DFT results

| crystal | case | method | remark | quadrupole coupling C_Q of ⁷¹Ga [MHz] |
|---|---|---|---|---|
| am-InGaZnO₄ | Ga atom (bonded to 5 O; 3.56 Å from the defect) at interstitial H (charge -1; as H on metal; nearest metals Zn at 1.6 Å, Zn at 1.7 Å, In at 3.2 Å, In at 3.2 Å and Ga at 3.3 Å) | LAK on r2SCAN geometries | such values missed their lab check; a learned potential made the glass; usually not the lowest form at this charge | 13.7 |